| formula | theory | remark | barrier height for electrons going from the first layer to the second layer [eV] |
|---|---|---|---|
| SrSn₀.₂₅Ti₀.₇₅O₃/NaTa₀.₇₅Sb₀.₂₅O₃ interface (substrate: SrSn₀.₂₅Ti₀.₇₅O₃(001)) | a dielectric-dependent hybrid + spin-orbit coupling | this method failed a lab check: barrier for electrons | 0.227 |